HSE06-D3(BJ)//r2SCAN+rVV10 run on dried a-SiO2 with strained, exposed Si sites and 1.4 free OH/nm², B2H6 adsorbed, supercell area of 1.45 nm² (remark: not checked against measurements; one patch of a glass that a learned potential made; the slab has a lower form) finished: molecular ΔE_ads (negative for binding) = -0.45 eV